{"formula": "oxygen vacancy point defect in non-crystalline Ga2O3", "case": "realization no. 4 of the 180-atom cell", "xc": "HISS + transition-state theory with r2SCAN prefactors", "remark": "a learned potential made the glass; not checked against measurements; corrected for the glass's own relaxation; a lower path may be missing", "activation energy of the defect's diffusivity (charge +2, 100 to 400 °C) [eV]": 1.66, "log10 of the diffusivity's Arrhenius prefactor in cm²/s (charge +2, 100 to 400 °C)": -1.2}
{"formula": "Ti-Al compound TiAl3", "sg": "I4/mmm, #139", "case": "titanium-site beryllium (BeTi)", "xc": "PBEsol on r2SCAN geometries", "remark": "not checked against measurements", "solution energy (against bulk Be and bulk Ti) [eV]": 2.97}
{"formula": "monoclinic HfO2", "sg": "P21/c", "case": "Lu on Hf's site next to Nb on Hf's site, charge -1, spin 1/2, about C1 symmetry, nucleus: Hf with 7 O at 2.06 to 2.25 Å, 3.44 Å from the atom with the most spin", "xc": "DD-PBE0 on HSE06 geometries", "net spin on the atom (in its Voronoi cell) [electrons]": 0.004}
{"formula": "cubic In2O3", "case": "indium-site silver (AgIn), charge -1, spin 1/2, on the In site with 6 O at a mean 2.19 Å, about C2 symmetry, nucleus: In with 6 O at 2.15 to 2.23 Å, 3.34 Å from the atom with the most spin, mean of 2 alike", "xc": "r2SCAN on HSE06 geometries", "remark": "the isotropic part lacks core polarization", "isotropic ¹¹⁵In hyperfine coupling a [MHz]": -52.2, "axial ¹¹⁵In hyperfine coupling b (A∥ = a + 2b) [MHz]": 0.72}
{"formula": "α-cristobalite SiO2(101) surface with 4.9 single silanol groups/nm²", "case": "reaction Ga-O-H* + SiMe3(NMe2) → Ga-O-SiMe3* + HNMe2 (next cycle's ligand exchange; following O-H* + GaMe3 → O-GaMe2* + CH4 and then O-GaMe2* + H2O → O-GaMe(OH)* + CH4 and then O-GaMe(OH)* + H2O → O-Ga(OH)2* + CH4; the grafted Ga is bonded to one O and one OH of the surface), simulation cell of area 1.63 nm²", "xc": "RPBE//r2SCAN+rVV10", "remark": "not checked against measurements; includes a rearrangement of the surface; the starting surface has a lower form", "adsorption energy before reaction (negative if bound) [eV]": -0.31}
{"formula": "FSG dielectric (SiOF) with [F] = 7 at.% (Si36F8O68)", "case": "reaction Si-O + H2S → Si-SH + H-O of one molecule with one Si-O bond, representative scissile bond of 1.62 Å, attacked Si center 4-fold coordinated by O, departing O 2-fold by Si with a bond angle of 142°", "xc": "r2SCAN on r2SCAN+rVV10 geometries", "remark": "not checked against measurements; the glass is a bond-switching model", "energy of the molecule beside the bond before it reacts (relative to the free gas and the empty glass) [eV]": -0.17}
{"formula": "the reaction Ru(C6H6)(chd)(g) + Al(CH3)3(g) → RuAl(s) + 37/18 C6H6(g) + 8/3 CH4(g)", "case": "chd: 1,3-cyclohexadiene", "xc": "rev-vdW-DF2", "remark": "this method missed its lab check, putting depositions too far uphill", "electronic reaction energy [eV]": -3.95, "reaction free energy with each gas at 1 bar (200 °C) [eV]": -5.40, "reaction free energy with each gas at 1 bar (300 °C) [eV]": -5.69, "reaction free energy with each gas at 1 bar (400 °C) [eV]": -5.97}
{"formula": "N_O defect in a-In-Zn-O (In/Zn = 5/1)", "case": "E_F = CBM, chemical-potential references ½N2, ½O2", "xc": "DD-PBE0", "remark": "a learned potential made the glass; not checked against measurements, and a related check on crystals missed", "standard deviation over sites of the formation energy (charge -1) [eV]": 0.30}